First-principles data

We ran PBE on monoclinic FeNbO$_{4}$ (C2/m, No. 12) and found that its formation energy from the elements is -2.1 eV per atom.

We ran r2SCAN+rVV10 on Th2CF2 (P-3m1) and found that its formation energy from the elements is -2.5 eV per atom.

We ran r2SCAN+rVV10 on rhombohedral K$_{3}$SbO$_{3}$ (R3m, No. 160) and found that its formation energy from the elements is -1.6 eV per atom.

We ran PBE on orthorhombic CeIrPt$_{2}$Si$_{2}$ (Cmmm, No. 65) and found that its formation energy from the elements is -0.8 eV per atom.